Simulation summary

According to rev-vdW-DF2, an ordered monolayer of the phosphonic acid C10H6F17O3P (R-PO(OH)2 → RPO3H* + ½ H2, R = 1H,1H,2H,2H-perfluorodecyl) on bare Co(0001) substrate (grafting density 2.72 molecules/nm², 1 per simulation cell) (remark: this kind of calculation missed its lab check; such tilts were far too large) has a chain tilt θt away from the perpendicular to the surface of 47 °.
At the rev-vdW-DF2 level, an ordered monolayer of the amine C8H19N (R-NH2 → RNH2*, R = octyl) on bare AlN(10-10) surface (grafting density 3.24 molecules/nm², 1 per simulation cell) (remark: this kind of calculation missed its lab check; such tilts were far too large; protons moved, so the layer isn't quite the equation's product) shows a chain tilt θt away from the perpendicular to the surface of 55 °.
At the rev-vdW-DF2 level, an ordered monolayer of the amine C12H27N (R-NH2 → RNH2*, R = dodecyl) on bare Nb(110) substrate (grafting density 4.34 molecules/nm², 1 per simulation cell) (remark: this kind of calculation missed its lab check; such tilts were far too large) shows a chain tilt θt away from the perpendicular to the surface of 36 °.
According to rev-vdW-DF2, an ordered monolayer of the alcohol C8H18O (R-OH → RO* + ½ H2, R = octyl) on bare Pt(111) substrate (grafting density 3.75 molecules/nm², 1 per simulation cell) (remark: this kind of calculation missed its lab check; such tilts were far too large) has a chain tilt θt away from the perpendicular to the surface of 50 °.